{"formula": "Sc₂SnAs", "sg": "Cmcm, orthorhombic", "xc": "r²SCAN", "imaginary part of the dielectric constant due to interband transitions at 0.5 eV": 23, "imaginary part of the dielectric constant due to interband transitions at 0.75 eV": 15, "imaginary part of the dielectric constant due to interband transitions at 1 eV": 13, "imaginary part of the dielectric constant due to interband transitions at 1.25 eV": 14, "imaginary part of the dielectric constant due to interband transitions at 1.5 eV": 13, "imaginary part of the dielectric constant due to interband transitions at 2 eV": 16}
{"formula": "Co₂PtS₄", "sg": "Fd-3m, cubic", "xc": "r²SCAN", "imaginary part of the dielectric constant due to interband transitions at 0.5 eV": 41, "imaginary part of the dielectric constant due to interband transitions at 0.75 eV": 14, "imaginary part of the dielectric constant due to interband transitions at 1 eV": 6.1, "imaginary part of the dielectric constant due to interband transitions at 1.25 eV": 6.7, "imaginary part of the dielectric constant due to interband transitions at 1.5 eV": 19, "imaginary part of the dielectric constant due to interband transitions at 2 eV": 20}